Simulation summary

ZrPCl [P3m1], +1.6% equibiaxial strain in (0001); GW (G0W0 from PBE); calculated band gap: 2.5 eV